## Ti2Zr3HfN6 (Cm), +0.5% biaxial strain in the (001) plane
DFT (PBEsol) results
calculated band gap: 0.00 eV

## Al3In2As5 (C2), -2% biaxial strain in the (001) plane
DFT (PBE) results
calculated band gap: 0.88 eV